Calculated properties

crystal	theory	shortest distance to an Rh atom at the most stable adsorption site [Å]	height above the topmost atom of the clean surface at the most stable adsorption site [Å]	Bader charge in the ground-state adsorption site [e]	Hirshfeld spin moment (absolute value) of the adsorbed atom at its global-minimum adsorption site [μ_B]
single C adatom on the Rh(110) surface	DFT-PBEsol	1.92	0.19	-0.43	0.00